Computed values

| Compound | System | Method | Result |
|---|---|---|---|
| protolytic elimination of HF from MoO2F2 + H2O2 to form MoO2(OOH)F in the gas phase | - | ωB97X-D3(BJ) | length of the newly formed Mo–O bond in the first product 1.92 Å; MBO(Mo–O) for the new bond in the first product 1.04; Hirshfeld partial charge on the Mo atom of the first product 1.01 e; length of the newly formed H–F bond in the second product 0.93 Å; MBO of the newly formed H–F bond in product 2 0.97 |
| TS of Mo-O bond scission in MoO2(OH)-OMoO2OH (MoO3 cluster model) via acid hydrolysis by H3O⁺ in aqueous solution | 2 further explicit waters, etchant at 1 mol/L, hydrolysis; at this point: Mo-O breaks and H transfer | B3LYP-D4/C-PCM | Mo–O(leaving group) distance 2.228 Å; absolute value of the imaginary frequency 604 cm^-1 |